First-principles data

* NaCu2O4 (I41/a, No. 88): r2SCAN+U formation energy -0.71 eV per atom
* CsAu (cesium auride) (Fm-3m, No. 225): r²SCAN electronic part of the relative permittivity at the r²SCAN level 3.73
* NaTaW2Si6N12 (P63/mcm, No. 193): r²SCAN ρ 6.11 g cm⁻³, energy relative to the most stable decomposition products 9 meV per atom, cohesive energy of the solid 6.17 eV per atom
* HgGe3Si4As2 (P-3m1): r2SCAN+rVV10 ρ 4.88 g cm⁻³, energy relative to the most stable decomposition products 59 meV per atom, cohesive energy of the solid 3.82 eV per atom
* Ir2Pt3P10 (P21/c, No. 14): r²SCAN formation energy -0.79 eV per atom
* Zr2As3Se7 (P21/m, No. 11), spin polarisation off: rev-vdW-DF2 formation energy -0.68 eV per atom
* MgB2C (Cmmm, No. 65): r²SCAN ρ 2.56 g cm⁻³, energy relative to the most stable decomposition products 175 meV per atom, cohesive energy of the solid 5.45 eV per atom, total DOS at the Fermi energy 0.16 per eV per atom
* Mg13Ni10O24 (P-1): r2SCAN+U K_0 175 GPa
* TlSiSe3 (R-3, No. 148): HSE06 calculated smallest direct gap 1.02 eV
* NaDy3Mn4B16 (Pm, No. 6): r²SCAN ρ 6.57 g cm⁻³, energy relative to the most stable decomposition products 50 meV per atom, total DOS at the Fermi energy 0.17 per eV per atom
* Mg3NbN3F (Pm-3m, No. 221): r²SCAN magnetization M 0.00 Bohr magnetons per atom
* MoO2F (P4/mmm, No. 123): r2SCAN+U G 87 GPa, modulus of elasticity 225 GPa
* CoO2 (cobalt dioxide) (Pa-3, No. 205): r²SCAN ρ 6.41 g cm⁻³, energy relative to the most stable decomposition products 118 meV per atom, cohesive energy of the solid 4.47 eV per atom, total DOS at the Fermi energy 0.08 per eV per atom
* TlPaO3 (Pm-3m, No. 221): HSEsol cell volume per atom 16.3 A^3/atom
* ErZr2TaRu4(312) slab (P4/mmm, No. 123): r²SCAN workfunction 3.31 eV
* 3R-tungsten disulphide: r2SCAN+D4 formation energy -0.92 eV per atom [observed: WS2 (C7, P63/mmc): formation enthalpy -259.4 kJ/mol (298.15 K)]
* Na2NiBeGa4As3 (R3m, No. 160): GGA-PBEsol cell volume per atom 18.9 A^3/atom
* ScZr6NbN8 (Fm-3m): anisotropic Eliashberg theory in r2SCAN superconducting transition temperature from anisotropic Eliashberg theory with the r2SCAN functional 17.4 K
* Rb2TiMo3O12 (C2): r²SCAN electronic part of the relative permittivity at the r²SCAN level 3.08
* LaPrGd2Cu2TiO10 (P21, No. 4): r2SCAN+U ρ 7.23 g cm⁻³
* Sm2IrO6 (I41/a, No. 88): r²SCAN G 59 GPa, modulus of elasticity 153 GPa
* CaSnTe2(210) slab (P4/mmm, No. 123): r2SCAN+rVV10 γ_surf 0.50 J/m^2
* Rb4SnO4 (I41/acd, No. 142): r²SCAN ρ 4.52 g cm⁻³, energy relative to the most stable decomposition products 100 meV per atom, cohesive energy of the solid 3.48 eV per atom
* Ba(BrO3)2 (barium bromate) (Pa-3, No. 205): r2SCAN+rVV10 calculated smallest direct gap 3.65 eV
* TiP2O7 (titanium(IV) pyrophosphate) (Fdd2, No. 43): HSE06 calculated smallest direct gap 5.84 eV
* Hg2Ni3TeO8 (P4332): r2SCAN+U cell volume per atom 12.4 A^3/atom
* Ga2OF4 (P-3c1), (0001) surface: r²SCAN (remark: may be polar) γ_surf 2.77 J/m^2
* NaNi2O4 (Pmmn, No. 59): r2SCAN+U (remark: the magnetic order is undecided) largest local moment 0.94 μB, J_s 0.00 T, ferromagnetic stabilization energy relative to the lowest competing magnetic order 0.0 meV per magnetic atom
* ScS2 (C2/m, No. 12): r²SCAN magnetization M 0.00 Bohr magnetons per atom
* Ag2SiTe3 (Cmc21, No. 36): r2SCAN+rVV10 cell volume per atom 29.9 A^3/atom
* TaNb2B2(301) slab (P4/mbm, No. 127): r²SCAN workfunction 4.04 eV
* V2SnC MAX phase (P63/mmc, No. 194): r2SCAN, from the Fermi surface mean intraband plasma frequency 4.63 eV